Computed values

We ran RPBE//rev-vdW-DF2 on the reaction H2O* → OH* + H* on Mo(110) precovered with 3.6 PF3 per nm² (1.12 nm² cell) and found that its activation barrier from the adsorbed reactant is 0.32 eV, its reverse activation barrier from the separately adsorbed products is 1.47 eV and its energy of the transition state less that on the clean surface, both relative to the gas is -0.46 eV.